Computed values

HSE06 on r2SCAN geometries gives an In atom (neighbours O at 2.11, 2.14, 2.16, 2.23, 2.24 and 2.42 Å; nearest metal In at 3.13 Å; 4.88 Å from the defect) at an O vacancy (charge +1; the missing O was bonded to 2 In and 1 Ga; nearest metals In at 2.0 Å, Ga at 2.0 Å, In at 2.1 Å, Ga at 3.3 Å and Zn at 3.5 Å) in amorphous InGaZnO₄ generated with a cooling rate of 3 K/ps (remark: a learned potential made the glass; it may ionize in a larger cell; this form is never the stable one in HSE06) a s contribution to the local spin moment in the PAW sphere of 0.002 electrons, a p-electron spin moment of the atom within its PAW sphere of 0.000 electrons and a d contribution to the atomic spin moment inside the PAW sphere of 0.000 electrons. LAK on r2SCAN geometries predicts that a Ga atom (neighbours O at 1.79, 1.84 and 1.91 Å; nearest metal Ga at 2.85 Å; 1.88 Å from the defect) with the most spin in its sphere at an O vacancy (charge +1; the missing O was bonded to 2 Ga; nearest metals Ga at 1.7 Å, Ga at 1.9 Å, Ga at 2.6 Å, In at 3.3 Å and In at 3.6 Å) in amorphous In-Ga oxide (In:Ga = 1:2) (remark: a learned potential made the glass; this form is never the stable one in HSE06) has a s contribution to the local spin moment in the PAW sphere of 0.061 electrons, a p-electron spin moment of the atom within its PAW sphere of 0.093 electrons and a d contribution to the atomic spin moment inside the PAW sphere of 0.011 electrons. HSE06 on r2SCAN geometries gives an O atom (neighbours Ga at 1.89 Å (which has 4 O), Ga at 2.02 Å (4 O), Ga at 2.10 Å (6 O), In at 2.26 Å (5 O); 2.62 Å from the defect) at an O vacancy (charge +1; the missing O was bonded to 1 In and 2 Ga; nearest metals Ga at 1.9 Å, In at 2.2 Å, Ga at 2.4 Å, Ga at 3.4 Å and Ga at 3.7 Å) in amorphous oxide of In and Ga in the atomic ratio 1:5 (remark: a learned potential made the glass; this form is never the stable one in HSE06) a s contribution to the local spin moment in the PAW sphere of 0.013 electrons and a p-electron spin moment of the atom within its PAW sphere of 0.075 electrons. r2SCAN gives a Zn atom (neighbours O at 1.94, 1.95, 1.98 and 2.00 Å; nearest metal Zn at 2.70 Å; 4.2 Å from the defect) at an O vacancy (charge +1; the missing O was bonded to 2 Ga and 1 Zn; nearest metals Ga at 1.4 Å, Ga at 1.7 Å, Zn at 2.6 Å, Zn at 3.1 Å and Zn at 3.2 Å) in amorphous Ga-Zn oxide (Ga:Zn = 1:5) (remark: a learned potential made the glass; the structure isn't a minimum in HSE06; this form is never the stable one in HSE06) a s contribution to the local spin moment in the PAW sphere of 0.002 electrons, a p-electron spin moment of the atom within its PAW sphere of 0.005 electrons and a d contribution to the atomic spin moment inside the PAW sphere of 0.006 electrons. r2SCAN gives an O atom (neighbours Ga at 1.88 Å (which has 4 O), Ga at 1.88 Å (4 O), In at 2.16 Å (5 O); 2.19 Å from the defect) at an O vacancy (charge +1; the missing O was bonded to 1 In and 2 Ga; nearest metals Ga at 1.8 Å, Ga at 1.9 Å, In at 2.2 Å, Ga at 3.0 Å and Ga at 3.2 Å) in In-Ga-Zn oxide (amorphous, 1:4:1 metal atomic ratio) (remark: a learned potential made the glass; this form is never the stable one in HSE06) a s contribution to the local spin moment in the PAW sphere of 0.008 electrons and a p-electron spin moment of the atom within its PAW sphere of 0.096 electrons. r2SCAN gives an O atom (neighbours Zn at 2.02 Å (which has 4 O), In at 2.10 Å (5 O), In at 2.32 Å (6 O), In at 2.57 Å (7 O); 2.91 Å from the defect) at an O vacancy (charge +1; the missing O was bonded to 2 In and 1 Ga; nearest metals Ga at 1.9 Å, In at 2.2 Å, In at 2.6 Å, In at 3.5 Å and In at 3.7 Å) in In-Ga-Zn oxide (amorphous, 3:1:1 metal atomic ratio) (remark: a learned potential made the glass; it may ionize in a larger cell; this form is never the stable one in HSE06) a s contribution to the local spin moment in the PAW sphere of 0.006 electrons and a p-electron spin moment of the atom within its PAW sphere of 0.032 electrons. r2SCAN gives a Zn atom (neighbours O at 1.94, 1.95 and 1.95 Å; nearest metal Zn at 2.81 Å; 2.3 Å from the defect) at an O vacancy (charge +1; the missing O was bonded to 4 Zn; nearest metals Zn at 1.8 Å, Zn at 2.1 Å, Zn at 2.3 Å, Zn at 2.6 Å and Zn at 3.6 Å) in amorphous oxide of In and Zn in the atomic ratio 1:5 (remark: a learned potential made the glass; it may ionize in a larger cell; this form is never the stable one in HSE06) a s contribution to the local spin moment in the PAW sphere of 0.029 electrons, a p-electron spin moment of the atom within its PAW sphere of 0.033 electrons and a d contribution to the atomic spin moment inside the PAW sphere of 0.006 electrons. HSE06 on r2SCAN geometries gives a Zn atom (neighbours O at 1.93, 1.94, 2.00 and 2.01 Å; nearest metal Zn at 2.95 Å; 4.66 Å from the defect) at an O vacancy (charge +1; the missing O was bonded to 1 Ga and 3 Zn; nearest metals Zn at 1.7 Å, Zn at 2.0 Å, Zn at 2.6 Å, Ga at 2.7 Å and Ga at 3.4 Å) in In-Ga-Zn oxide (amorphous, 1:3:6 metal atomic ratio) (remark: a learned potential made the glass; this form is never the stable one in HSE06) a s contribution to the local spin moment in the PAW sphere of 0.001 electrons, a p-electron spin moment of the atom within its PAW sphere of 0.001 electrons and a d contribution to the atomic spin moment inside the PAW sphere of 0.001 electrons.